DFT-r2SCAN gives Al on Ga's site next to Ge on Ga's site in wurtzite GaN (P63mc) (charge +1) (remark: such values missed their lab check, which had only other elements) an initial-state Ga 2p binding-energy shift from the perfect crystal (mean over 2 atoms 2.7 Å from the defect's centre) of 0.49 eV, an initial-state Ga 2p binding-energy shift from the perfect crystal (mean over 2 atoms 2.8 Å from the defect's centre) of 0.50 eV, an initial-state Ga 2p binding-energy shift from the perfect crystal (mean over 2 atoms 3.5 Å from the defect's centre) of 0.31 eV, an initial-state Ga 2p binding-energy shift from the perfect crystal (one atom 4.0 Å from the defect's centre) of 0.30 eV and an initial-state Ga 2p binding-energy shift from the perfect crystal (mean over 2 atoms 4.6 Å from the defect's centre) of 0.28 eV.

DFT-r2SCAN predicts that Mg on Ga's site next to interstitial Ga in β-Ga2O3 (C2/m) (charge 0, on the Ga site with 6 O at 1.94 to 2.08 Å) (remark: such values missed their lab check, which had only other elements) has an initial-state Ga 2p binding-energy shift from the perfect crystal (one atom 1.3 Å from the defect's centre) of 0.07 eV, an initial-state Ga 2p binding-energy shift from the perfect crystal (one atom 2.8 Å from the defect's centre) of 0.01 eV, an initial-state Ga 2p binding-energy shift from the perfect crystal (one atom 3.1 Å from the defect's centre, the lower in value of 2 sorts there) of 0.18 eV, an initial-state Ga 2p binding-energy shift from the perfect crystal (mean over 2 atoms 3.1 Å from the defect's centre, the higher in value of 2 sorts there) of 0.25 eV, an initial-state Ga 2p binding-energy shift from the perfect crystal (one atom 3.2 Å from the defect's centre) of 0.20 eV and an initial-state Ga 2p binding-energy shift from the perfect crystal (one atom 3.3 Å from the defect's centre) of -0.12 eV.

DFT-r2SCAN gives a substitutional Bi impurity at the Ga site (Bi(Ga)) in zinc-blende gallium arsenide (defect charge of 0) (remark: such values missed their lab check, which had only other elements; one k-point can split like atoms by about 0.3 eV) an initial-state Ga 2p binding-energy shift from the perfect crystal (mean over 11 atoms 4.1 Å from the defect's centre) of -0.02 eV.